DFT results

Y2Co2Ga (C2/c) by DFT-r2SCAN => net magnetic moment 0.2 μB per atom
Ag1 Au2 Pd5 (No. 55), neutral Ag antisite on the Au site, 32-atom supercell by DFT-HSE06 => density of states within about 0.4 eV of the Fermi level 0.573 states/eV per atom
K2SrSnCl6 (R3), neutral Li interstitial, 30-atom cell, from the pure elements by DFT-HSE06 (remark: doubtful: it includes the strain energy of another functional's geometry) => formation energy -0.2 eV
Al2 As1 P1 (No. 166) by DFT (LDA) (remark: doubtful: it includes the strain energy of another functional's geometry) => formation energy -0.3 eV per atom
Ag1 Mg1 Pt1 Zr1 (No. 216) by HSE12s => computed band gap 0.0 eV
In2Ga4AlSb7 (Imm2), neutral Ga-on-In antisite, 28-atom cell by HSE12s => computed widest gap near the Fermi level 0.664 eV, computed gap between filled and empty levels 0.664 eV
Al1 Ga1 S3 (No. 62), neutral Al antisite on the Ga site, 40-atom supercell by DFT-r2SCAN => mean outward shift of the defect site's first shell of neighbours -0.018 Å, largest shift of a host atom 0.031 Å
Mo1 Ta3 (No. 12), (100)-oriented surface, film 13.8 angstroms in thickness by r²SCAN+SOC (remark: doubtful: it includes the strain energy of another functional's geometry) => surface energy 2.8 J/m²
As3 Cu2 O1 U2 (No. 129), Si replacing As (site 3 of 3), doped with 16.7% silicon by DFT-PBEsol => density of states within about 0.4 eV of the Fermi level 1.350 states/eV per atom, spin polarisation near the Fermi level 78.59 %, net spin moment of the cell 7.643 μB, largest spin moment on one atom 1.691 μB
Pb2 S3 Sn1, (100) thin film, ~8 Å thick ({110} of the parent cubic lattice), outermost Pb replaced by Hg by HISS+SOC => electron affinity 4.5 eV
Al3 N2 P1 (No. 36) by TM => volume 13 Å³ per atom
Ca5 Pb3 (No. 193) by DFT-r2SCAN => density of states within about 0.4 eV of the Fermi level 0.607 states/eV per atom